When Li₄CaGa (space group No. 74) is calculated with r2SCAN (remark: relaxed again into space group Imma), the resistivity at 300 K is 33.6 μΩ cm.
When Ba₆Pd₂Ag (space group No. 162) is calculated with r2SCAN, the resistivity at 300 K is 46.8 μΩ cm.